formula	space group	method	E_f [eV per atom]
Ba4Te3S	No. 221	revPBE	-1.97
LaNi2Si2	I4/mmm	MACE-MPA-0 (machine-learned potential)	-0.79